Simulation summary

At the r2SCAN+rVV10 level, CF on amorphous HfO$_{2}$ with 6.7 OH/nm² (adsorbed as the whole molecule, 0.84 per square nanometre) (remark: one small patch, and a learned potential made the glass; at best metastable, as a reacted form is lower in r2SCAN+rVV10; a bond of the surface opens) shows a shortest C_ads–Hf_surf bond distance of 2.32 angstrom, a shortest C_ads–O_surf bond distance of 1.33 angstrom, a shortest H···F hydrogen-bond distance (surface O-H donor) of 1.95 angstrom and a maximum change in C–F bond length upon adsorption of 0.121 angstrom.